Calculated properties

Al2Ag4MgY [R-3m, no. 166]; r2SCAN; D(E_F): 0.43 per eV per atom
Ir5Ni2Co2 [C2/m, no. 12]; r2SCAN; D(E_F): 1.02 per eV per atom
Mo3V2Ta [P4/mmm, no. 123]; r2SCAN; D(E_F): 0.66 per eV per atom
InZn2Ni8 [C2/m, no. 12]; r2SCAN; D(E_F): 0.76 per eV per atom
Be3Pd2Rh [P4/mmm, no. 123]; r2SCAN; D(E_F): 0.13 per eV per atom
PtNi3 [Cmmm, no. 65]; r2SCAN; D(E_F): 1.22 per eV per atom
CoFeCaC2 [I-4m2, no. 119]; r2SCAN; D(E_F): 0.40 per eV per atom
NbPdBi [I4/mmm]; r2SCAN; D(E_F): 0.78 per eV per atom
Au6HfSc [C2/m, no. 12]; r2SCAN; D(E_F): 0.39 per eV per atom
Sn4Cu4La7SrO24 [Pm, no. 6]; r2SCAN; D(E_F): 0.19 per eV per atom
WVNb [Imma, no. 74]; r2SCAN; D(E_F): 0.45 per eV per atom
Zn5Pd2Sr [Immm, no. 71]; r2SCAN; D(E_F): 0.42 per eV per atom
Mo4W2Ta2Ti [C2/m, no. 12]; r2SCAN; D(E_F): 0.50 per eV per atom
HoNi2P2 [I4/mmm]; r2SCAN; D(E_F): 0.29 per eV per atom
In2Au2Ca [P21/m, no. 11]; r2SCAN; D(E_F): 0.29 per eV per atom
La2MgNi4Sn3 [P-4m2]; r2SCAN; D(E_F): 0.65 per eV per atom
Co4SrSi6 [I-42m, no. 121]; r2SCAN; D(E_F): 0.36 per eV per atom
Cu4Zr3Hf [Cm, no. 8]; r2SCAN; D(E_F): 0.86 per eV per atom
ScCo3As2 [C2/m]; r2SCAN; D(E_F): 0.57 per eV per atom
In5Mg3Ba2 [P-4m2, no. 115]; r2SCAN; D(E_F): 0.45 per eV per atom
Ta2TiC2 [C2/c, no. 15]; r2SCAN; D(E_F): 0.55 per eV per atom
Zn3NbTi2 [P4/mmm, no. 123]; r2SCAN; D(E_F): 0.48 per eV per atom
Bi2MgSc [R3m, no. 160]; r2SCAN+rVV10; D(E_F): 0.49 per eV per atom
Sn4CuPt2 [R-3m, no. 166]; r2SCAN; D(E_F): 0.34 per eV per atom
Y6Ge2As3Te [C2/m, no. 12]; r2SCAN+rVV10; D(E_F): 0.30 per eV per atom
ZrNbAl [I4/mmm]; r2SCAN; D(E_F): 0.90 per eV per atom
CrMn4Co10Ga5 [R-3m]; r2SCAN; D(E_F): 0.50 per eV per atom
Zn3AuY3 [Imm2, no. 44]; r2SCAN; D(E_F): 0.72 per eV per atom
Pd3MnGe2 [Pnma, no. 62]; r2SCAN; D(E_F): 0.29 per eV per atom
Rh7SnBi2Te2 [C2/m]; r2SCAN; D(E_F): 0.55 per eV per atom
HoFe6Sn6 [Immm]; r2SCAN; D(E_F): 0.38 per eV per atom
L21 AlHfRh2; r2SCAN; D(E_F): 0.71 per eV per atom